First-principles data

Task: estimate the ωB97M-V//ωB97X-D3(BJ) result for the gas-phase dissociative electron attachment e⁻ + MoO2Cl(OMe) → MoOCl(OMe) + O⁻ (remark: not checked against measurements; unsure, as CCSD(T) disagrees).
Answer: thermochemical threshold energy at 0 K 4.56 eV

Q: What does B2GP-PLYP-D3(BJ)//ωB97X-D3(BJ) give for the gas-phase dissociative electron attachment e⁻ + PH2(OtBu) → PH2⁻ + OtBu (remark: not checked against measurements)?
A: The thermochemical threshold energy at 0 K is 2.24 eV.

Task: estimate the r2SCAN-D4//ωB97X-D3(BJ) result for the gas-phase ion-pair formation e⁻ + SCl2 → SCl⁺ + Cl⁻ + e⁻ (remark: not checked against measurements).
Answer: thermochemical threshold energy at 0 K 8.47 eV

Task: estimate the ωB97M-V//ωB97X-D3(BJ) result for the gas-phase dissociative ionization e⁻ + ZnEt(tBu) → Zn(tBu)⁺ + C2H5 + 2 e⁻ (remark: not checked against measurements).
Answer: thermochemical threshold energy at 0 K 9.29 eV

Q: What does r2SCAN-D4//ωB97X-D3(BJ) give for the gas-phase dissociative electron attachment e⁻ + HfCp2(NH2) → HfCp2⁻ + NH2 (remark: not checked against measurements)?
A: The thermochemical threshold energy at 0 K is 4.05 eV.

Q: What does ωB97M-V//ωB97X-D3(BJ) give for dissociative attachment of an electron to an isolated Bi(SiH3) molecule yielding SiH3⁻ and atomic Bi (remark: not checked against measurements)?
A: The thermochemical threshold energy at 0 K is 0.62 eV.

Q: What does r2SCAN-D4//ωB97X-D3(BJ) give for the F⁻ + SiFI2⁺ ion-pair channel of gas-phase SiF2I2 under electron impact (remark: not checked against measurements)?
A: The thermochemical threshold energy at 0 K is 10.66 eV.

Q: What does PBE0-D3(BJ)//ωB97X-D3(BJ) give for the gas-phase dissociative electron attachment e⁻ + IrO2F → IrOF + O⁻ (remark: not checked against measurements)?
A: The thermochemical threshold energy at 0 K is 2.91 eV.

Task: estimate the PBE0-D3(BJ)//ωB97X-D3(BJ) result for the gas-phase dissociative ionization e⁻ + Pt(PMe3) → Pt⁺ + PMe3 + 2 e⁻ (remark: not checked against measurements; includes a large, rough spin-orbit shift).
Answer: thermochemical threshold energy at 0 K 12.19 eV

Task: estimate the ωB97M-V//ωB97X-D3(BJ) result for the gas-phase dissociative electron attachment e⁻ + ZnMe(SiH3) → Zn(SiH3) + CH3⁻ (remark: not checked against measurements).
Answer: thermochemical threshold energy at 0 K 3.00 eV

Task: estimate the PBE0-D3(BJ)//ωB97X-D3(BJ) result for the gas-phase ion-pair formation e⁻ + 4-FC6H4NH2 → C6H5FN⁺ (SMILES [NH]c1ccc(F)cc1) + H⁻ + e⁻ (parent molecule: 4-fluoroaniline) (remark: not checked against measurements).
Answer: thermochemical threshold energy at 0 K 11.11 eV

Q: What does ωB97M-V//ωB97X-D3(BJ) give for the gas-phase dissociative electron attachment e⁻ + SnMe3Et → SnMe2Et⁻ + CH3 (remark: not checked against measurements)?
A: The thermochemical threshold energy at 0 K is 1.41 eV.

Q: What does CCSD(T)//ωB97X-D3(BJ) give for the F⁻ + SiF⁺ ion-pair channel of gas-phase SiF2 under electron impact (remark: not checked against measurements)?
A: The thermochemical threshold energy at 0 K is 10.63 eV.

Task: estimate the r2SCAN-D4//ωB97X-D3(BJ) result for dissociative electron attachment to gas-phase PdBr2 yielding Br⁻ and PdBr (remark: not checked against measurements).
Answer: thermochemical threshold energy at 0 K -1.14 eV

Task: estimate the r2SCAN-D4//ωB97X-D3(BJ) result for Ge(NH2)2⁺ formation from gas-phase GeF(NH2)2 (e⁻ + GeF(NH2)2 → Ge(NH2)2⁺ + F + 2e⁻) (remark: not checked against measurements).
Answer: thermochemical threshold energy at 0 K 11.94 eV

Q: What does ωB97M-V//ωB97X-D3(BJ) give for the gas-phase dissociative electron attachment e⁻ + NbO2F → NbO2⁻ + F (remark: not checked against measurements; spin-contaminated)?
A: The thermochemical threshold energy at 0 K is 4.40 eV.